DFT-r2SCAN predicts that CuMnNbS4 in Imma has a ΔHf of -0.92 eV/atom.
DFT-r2SCAN gives NbMn4Ir in F-43m a CIE L* of 81, a CIE a* of 2, a b* of 3 and a C* value in CIELAB color space of 3.
r2SCAN+U predicts that RbMnCr2O8 in P-1 has a ΔHf of -1.87 eV/atom.
r2SCAN+SOC gives CaPbMo2O8 in P-3m1 a spin splitting ΔEVB of 0.00 meV, a k-linear spin-splitting coefficient of the valence band of 0.00 eV Å, a spin-orbit-induced spin splitting in the conduction band of 0.00 meV and a spin-splitting coefficient α for conduction electrons of 0.00 eV Å.
DFT-r2SCAN predicts that Na2NpPuN4 in P2/m has a modulus of rigidity (G) of 44.7 GPa, a Young's modulus of 116 GPa, a Poisson's ratio σ of 0.30, a density ρ of 8.21 g/cm^3, a bulk modulus −V(∂P/∂V) of 80.9 GPa and an A^U of 3.7.
DFT-r2SCAN predicts that Eu3Gd(PO4)4 in Cm has a Vzz at the Gd nucleus of -8.59 ×10²¹ V/m², a gadolinium electric field gradient (EFG) asymmetry parameter of 0.02, a Gd NQCC (absolute value) of 264 MHz and a highest NQR transition frequency for Gd of 132 MHz.
r2SCAN+U predicts that Ac3FeGa2O9 in P-3m1 has a ΔHf of -2.97 eV/atom.
r2SCAN+U predicts that UTaO5 in P222_1 has an E_hull of 20 meV per atom and a density ρ of 8.41 g/cm^3.
DFT-r2SCAN predicts that C15 Laves phase BaPd2 (remark: metallic, and in good metals electrons carry most of the heat) has an electronic thermal conductivity from the Wiedemann–Franz law at 300 K of 20 W/m·K, a ratio of bulk modulus to shear modulus of 3.11, a speed of sound (longitudinal) of 3.59 km s⁻¹, a transverse acoustic velocity of 1.71 km s⁻¹, a mean sound speed of 1.92 km s⁻¹, a T_Debye of 206 K and a minimum lattice thermal conductivity of 0.51 W/m·K.
DFT-r2SCAN gives CeIrSi2 in Cmcm a ⟨q_Bader⟩(Ce) of 1.56 e, a ⟨q_Bader⟩(Ir) of -2.18 e and a ⟨q_Bader⟩(Si) of 0.31 e.
r2SCAN+U+rVV10 gives CuCl2·2H2O in Pmna an average QTAIM atomic volume of Cu of 10.3 Å3, an average QTAIM atomic volume of O of 16.4 Å3, an average QTAIM atomic volume of H of 1.9 Å3 and an average QTAIM atomic volume of Cl of 27.9 Å3.
r2SCAN+rVV10 gives SrMgAsI in R-3m a ΔHf of -1.43 eV/atom.
r2SCAN+rVV10 gives ordered Ba0.5Sr0.5S in P4/mmm a ⟨q_Bader⟩(Ba) of 1.44 e, a ⟨q_Bader⟩(Sr) of 1.55 e and a ⟨q_Bader⟩(S) of -1.49 e.
r2SCAN+rVV10 shifted to the HSE06 gap gives (NH4)2C4N12 in C2/m a photon energy at which the direct absorption coefficient reaches 1 μm⁻¹ of 3.27 eV, a computed E_onset − Eg of 0.06 eV, a photon energy at which the direct absorption coefficient reaches 10 μm⁻¹ of 4.12 eV, a direct absorption coefficient at 589 nm of 0.00 per μm and a photovoltaic efficiency limit of a 0.5 μm film from direct optical transitions of 0.6 %.
DFT-r2SCAN gives TaMn4Al in F-43m a ΔHf of -0.08 eV/atom.
r2SCAN+SOC gives BaCaZnP2 in Cmc2_1 a spin splitting ΔEVB of 0.00 meV and a spin-orbit-induced spin splitting in the conduction band of 6 meV.